Simulation summary

Compound; Space group; System; Method; Result
Ta11MoSi24; C2; (13-1) surface; DFT-r2SCAN; E_surf 2.29 J m⁻²
Sc₂₄In₇GaS₄₈; R3; -; r2SCANh; "computed E_g (with SOC) 2.25 eV; density 3.41 g/cc; energy relative to the most stable decomposition products 53 meV atom⁻¹"